Calculated properties

We ran DD-PBE0 on HSE06 geometries on indium on the tin site complexed with indium on the tin site in rutile SnO2 (charge -1, spin 1/2, about Cs symmetry, nucleus: Sn with 6 O at 2.01 to 2.12 Å, 2.12 Å from the atom with the most spin) (remark: the isotropic part lacks core polarization) and found that its isotropic ¹¹⁹Sn hyperfine coupling constant A_iso is 141 MHz and its anisotropic ¹¹⁹Sn hyperfine coupling constant b (A∥ = a + 2b) is 6.26 MHz.